Calculated properties

## Cmcm Nb2B3(010) grown on R-3m CdCl2(0001)
r²SCAN+rVV10 results
remark: this method failed a lab check: work of separation
work of separation: 1.37 J m-2

## Pm-3m CoAl(100) grown on Fm-3m LaP(100)
r²SCAN+rVV10 results
remark: this method failed a lab check: work of separation
work of separation: 3.43 J m-2

## Fm-3m Li2O(111) grown on I4/mmm Bi2O2Se(112)
r²SCAN+rVV10 results
work of separation: 0.854 J m-2
shortest film–substrate distance: 1.81 Å
interface dipole potential step ΔV: -1.17 eV

## F-43m GaAs(110) on P-3m1 SrMg2N2(0001)
r²SCAN+rVV10 results
work of separation: 0.639 J m-2
shortest film–substrate distance: 1.90 Å
interface dipole potential step ΔV: 1.07 eV

## P42/mnm RuO2(100) grown on Pm-3n V3Si(100)
r²SCAN+rVV10 results
work of separation: 6.59 J m-2
shortest film–substrate distance: 1.70 Å
Φ(RuO2) − Φ(V3Si): 2.02 eV

## I4/mmm Ba2ZnN2(101) grown on P21/m V2O5(001)
r²SCAN+rVV10 results
work of separation: 1.35 J m-2
shortest film–substrate distance: 2.49 Å
interface dipole potential step ΔV: -5.69 eV

## P-62m TaN(10-11) grown on Pnma NiGe(001)
r²SCAN+rVV10 results
work of separation: 2.47 J m-2
shortest film–substrate distance: 1.88 Å
Φ(TaN) − Φ(NiGe): -0.495 eV

## Fm-3m AgCl(111) grown on R-3m Bi2Te2Se(0001)
r²SCAN+rVV10 results
work of separation: 0.429 J m-2
shortest film–substrate distance: 2.83 Å
interface dipole potential step ΔV: 1.69 eV